Computed values

According to r2SCAN meta-GGA, NbZrTa2Si2 (Fmm2, No. 42) has an electronic density of states near the Fermi level (within about 0.2 eV) of 0.586 states/eV per atom, an intraband plasma frequency ωp (isotropic average) of 3.913 eV and a (ρλ)_avg over directions of 13.91 10⁻¹⁶ Ω m².
According to AM05, Zr2AuAl3 (R-3m, No. 166) has a cell volume per atom of 17.4 Å³/atom.